First-principles data

(001)-oriented La5RuTe4 surface [I4/m, #87], 9.6 Å film / hybrid DFT (HSE06) / work function Φ: 3.23 eV